Simulation summary

C9H9CuIN3 (P-1) by r²SCAN+rVV10 -> C11 16.2 GPa, C12 10.5 GPa, C13 5.7 GPa, C22 19.8 GPa, C23 10.0 GPa, C33 39.8 GPa
Mn4GaAl5 (C2/m) by r2SCAN (remark: metallic, and in good metals electrons carry most of the heat) -> B/G ratio 1.36, longitudinal sound velocity 6.25 km/s, shear wave velocity 3.81 km/s, Debye sound velocity vD 4.21 km/s, Debye temperature θD 507 K, minimum lattice thermal conductivity 1.3 W m-1 K-1
tetragonal MnNi9Cu2 (P4/mmm) by r2SCAN -> μ_Mn 3.51 μ_B, μ_Cu 0.03 μ_B
BaPt(AsO4)2 (P-3) by r2SCAN -> formation energy -1.57 eV atom⁻¹
PdPtSi (Pnma) by r2SCAN -> nearest-neighbour Pt–Si distance 2.34 Å, nearest-neighbour Pd–Si distance 2.46 Å
tetragonal LaCoRuSi2 (I-4m2) by r2SCAN -> principal EFG component Vzz at the La site -11.7 ×10²¹ V/m², EFG asymmetry (La) 0.00, magnitude of e²qQ/h at the La site 58.4 MHz, highest La NQR frequency 12.5 MHz, principal EFG component Vzz at the Co site -2.16 ×10²¹ V/m², EFG asymmetry (Co) 0.00
MgCdSe2 (P3m1) by HSE06 -> theoretical bandgap energy 2.36 eV
Ba3Te2S (Immm) by r²SCAN+rVV10 -> formation energy -2.19 eV atom⁻¹
Tl2PbZnBr6 (P1) by r²SCAN+rVV10 -> number of 6s electrons per thallium atom in filled states 2.0, normalized first moment of the occupied Tl 6s projected density of states about the VBM -3.31 eV, number of 6p electrons per thallium atom in filled states 0.8, number of 6s electrons per lead atom in filled states 2.0, normalized first moment of the occupied Pb 6s projected density of states about the VBM -6.30 eV, number of 6p electrons per lead atom in filled states 1.4
Cu5Au6Zn (P2/m) by r2SCAN -> imaginary part of the interband dielectric function at 3 eV 7.3, imaginary part of the interband dielectric function at 5 eV 4.9
monoclinic MnPaP2N6 (C2/c) by r2SCAN -> nearest-neighbour P–N distance 1.61 Å, nearest-neighbour Mn–N distance 1.96 Å, nearest-neighbour Pa–N distance 2.17 Å
orthorhombic Gd3Ru4Si12 (Cmce) by r2SCAN -> average Bader volume per Gd atom 16.1 Å3, average Bader volume per Ru atom 18.8 Å3, average Bader volume per Si atom 15.2 Å3
tetragonal Cs2TlLaO4 (I-4) by r²SCAN+rVV10 -> average Bader volume per Cs atom 34.0 Å3, average Bader volume per Tl atom 21.0 Å3, average Bader volume per La atom 22.5 Å3, average Bader volume per O atom 18.1 Å3
monoclinic TiNbSe4 (C2/m) by r²SCAN+rVV10 (remark: metallic, and in good metals electrons carry most of the heat) -> B/G ratio 1.43, longitudinal sound velocity 3.71 km/s, shear wave velocity 2.23 km/s, Debye sound velocity vD 2.47 km/s, Debye temperature θD 262 K, minimum lattice thermal conductivity 0.58 W m-1 K-1
monoclinic Na2SrMg(PO4)2 (P21/c) by r2SCAN -> avg. Bader charge (Na) 0.89 e, avg. Bader charge (Sr) 1.68 e, avg. Bader charge (Mg) 1.79 e, avg. Bader charge (P) 3.87 e, avg. Bader charge (O) -1.63 e
triclinic C19H18ClNO (P-1) by r²SCAN+rVV10 shifted to the HSE06 gap -> refractive index in the long-wavelength limit 1.80, high-frequency dielectric constant 3.25, refractive index at a wavelength of 589 nm 1.85, zero-frequency electronic birefringence Δn(0) 0.173, birefringence value (Δn) at λ = 589 nm 0.195, Abbe number Vd 22
monoclinic Ni2RhSe6 (C2/m) by r²SCAN+rVV10 -> bulk modulus K 63 GPa
hexagonal ScTiNi4Ga2 (P-6m2) by r2SCAN -> imaginary part of the interband dielectric function at 0.5 eV 53, imaginary part of the interband dielectric function at 0.75 eV 27, imaginary part of the interband dielectric function at 1 eV 25, imaginary part of the interband dielectric function at 1.25 eV 22, imaginary part of the interband dielectric function at 1.5 eV 22, imaginary part of the interband dielectric function at 2 eV 20
monoclinic BaPdO3 (C2/m) by r2SCAN -> B/G ratio 3.01, longitudinal sound velocity 4.31 km/s, shear wave velocity 2.07 km/s, Debye sound velocity vD 2.32 km/s, Debye temperature θD 281 K, minimum lattice thermal conductivity 0.77 W m-1 K-1
orthorhombic TiFeCoNi (Pmmm) by r2SCAN -> Re εr at 633 nm wavelength 12, imaginary permittivity ε″ at 633 nm 41
monoclinic Cs2Sc2TiS6 (C2/m) by r²SCAN+rVV10 -> splitting of the top two valence bands 0.00 eV
RaPbSi2O6 (Cmcm) by r²SCAN + SOC -> valence-band spin-splitting energy 0.00 meV, linear-in-k valence-band spin-splitting parameter 0.00 eV Å, SOC-induced conduction-band spin splitting 0.00 meV, spin-splitting parameter α of the conduction band 0.00 eV Å
CrAl4 (I4/m) by r2SCAN -> C16 5.7 GPa
monoclinic Eu2Ge2Se5 (P21/c) by r²SCAN+rVV10 -> formation energy -1.22 eV atom⁻¹
Zn3Ti2O7 (Cmc21) by HSE06 -> theoretical Eg^dir 4.30 eV, theoretical Eg (with SOC) 4.24 eV
NaEuHfNbO6 (F-43m) by r2SCAN -> formation energy -3.15 eV atom⁻¹
In2S3 (Fddd) by r2SCAN -> formation energy -0.73 eV atom⁻¹ [lab value: In2S3 (I41/amd): formation enthalpy = -85 kcal/mol (298 K)]
C10H9N3OS (P-1) by r²SCAN+rVV10 -> bulk modulus K 12 GPa
orthorhombic La6Pd2Au (Immm) by r2SCAN -> avg. Bader charge (La) 0.89 e, avg. Bader charge (Pd) -1.63 e, avg. Bader charge (Au) -2.08 e
cubic ZrRhIrSn (F-43m) by r2SCAN -> nearest-neighbour Rh–Sn distance 2.82 Å, nearest-neighbour Zr–Ir distance 2.82 Å
tetragonal Rb2Hg2SnI4 (I4/mmm) by r²SCAN+rVV10 -> imaginary part of the interband dielectric function at 3 eV 5.3, imaginary part of the interband dielectric function at 5 eV 4.3
tetragonal Ta6MoPd (I4/mmm) by r2SCAN -> atomic volume 17.3 Å³ per atom